baddeleyite-type hafnium dioxide, substitutional sulfur impurity at the oxygen site adjacent to a missing oxygen atom, in the most stable geometry along its diffusion pathway
functional: DFT (PBEsol)
remark: a rival form or path lies close; not checked against measurements
lowest principal elastic dipole moment at charge +2 and EF = Ev (positive sign: defect expands the lattice): 4.7 eV
intermediate principal component of the defect elastic dipole in charge state +2, Fermi energy at the valence-band maximum, positive for a defect that expands the host: 11.2 eV
largest principal elastic dipole component, q = +2, Fermi level referenced to and set at the VBM (positive sign for lattice dilation): 14.9 eV